Simulation summary

compound & system & functional & result \\
\hline
tetragonal (P42/nmc) ZrO2 with Ce on 6.25% of the cation sites, with the dopants filling adjacent cation planes in turn, normal to the polar phase's c axis & stress-free, Zr30Ce2O64 cell & r2SCAN+rVV10 & average effective coordination number of Ce 7.7; average bond length of Ce 2.296 Å; average effective coordination number of Zr 6.7; average bond length of Zr 2.157 Å; average effective coordination number of O 3.4; average bond length of O 2.166 Å \\
polar Pca2₁ phase of HfO$_{2}$ with 6.25 cat.% Ce & (111) film, ε$_{xx}$ = ε$_{yy}$ = -2%, single SQS cell (Hf$_{30}$Ce$_{2}$O$_{64}$) & r2SCAN+rVV10 & average effective coordination number of Ce 6.7; average bond length of Ce 2.248 Å; average effective coordination number of Hf 6.8; average bond length of Hf 2.120 Å; average effective coordination number of O 3.4; average bond length of O 2.124 Å \\